First-principles data

Compound & Case & Method & Remark & eQV_zz/h at the ⁷⁵As nucleus [MHz] & net unpaired spin inside the atomic Voronoi polyhedron [electrons] \\
\hline
zinc-blende gallium(III) arsenide & W substituting for Ga, charge 0, spin 1/2, about D2d symmetry, nucleus: As with 1 W at 2.45 Å and 3 Ga at 2.47 Å, 2.45 Å from the atom with the most spin, mean of 4 alike & DD-PBE0 on HSE06 geometries & the ground state is unsure & -71.2 & 0.006 \\